DFT results

crystal	space group	case	theory	remark	defect formation energy [eV]
Zr4N3	C2/m	neutral H interstitial, 42-atom cell, Zr-rich	PBEsol	-	-0.72
Re₃P₄	P1̄, #2	neutral vacant rhenium site (6-fold site), Re-rich case, periodic cell with 35 atoms	PBEsol	-	2.08
Ge2Bi2Te5	P1	neutral Te vacancy (site 6 of 10), 36-atom cell, from the pure elements	PBEsol	-	1.42
Sc₂In₃	P4/m, #83	neutral vacant indium site (next to 4 In and 8 Sc), Sc-rich case, periodic cell with 30 atoms	HSE06	doubtful: it includes the strain energy of another functional's geometry	1.40
ScCu₄P₂	P4₂/mnm, #136	neutral vacant copper site, 28 atoms per supercell, pure elements as reference	PET-OMat-S (machine-learned potential)	-	0.27
W₃VS₅Se₃	P3m1, #156	neutral vacant sulfur site (site 5 of 5), 36 atoms per supercell, pure elements as reference	r2SCAN+D3(BJ)	-	3.74
Hf4N5	I4/m	neutral Hf vacancy, 36-atom cell, N-rich	GAM	doubtful: it includes the strain energy of another functional's geometry	-0.26
V₂MoRu	P4/mmm, #123	neutral vacant vanadium site, 32 atoms per supercell, pure elements as reference	WC	doubtful: it includes the strain energy of another functional's geometry	3.42